Computed values

Mg4NiO5 in #12, Ga_{Ni}, 1 in 5
functional: GGA-PBEsol
total spin magnetic moment of the cell: 7 Bohr magnetons
maximum spin magnetic moment on a single atom: 1.442 Bohr magnetons